[hybrid DFT (HSE06)] monoclinic Sr2BiSbO6 [#12]: Sr–neighbour distance averaged over the 5 closest atoms = 2.573 Å
[DFT (r2SCAN)] Sr2LaNbO6 [C2/m]: Sr–neighbour distance averaged over the 5 closest atoms = 2.562 Å